First-principles data

We ran PBEsol+D3(BJ) on the (100) face of AgAuTe (Cmcm) (4.4 Å film) (remark: doubtful: it includes the strain energy of another functional's geometry) and found that its surface formation energy is 0.83 J m⁻². When the (110) face of D03-ordered CoFe3 (8.0 Å film) is calculated with PET-OMat-S (machine-learned potential), the surface formation energy is 2.45 J m⁻². We ran PET-OMAD-S+D3(BJ) (machine-learned potential) on YGaIn4N6 (P-3m1) and found that its volume per atom is 12.1 Å^3/atom. We ran PBE0@PBE on a sheet of Ge2TeSe (Pmc21) (1 layer) and found that its CBM depth below vacuum is 3.01 eV.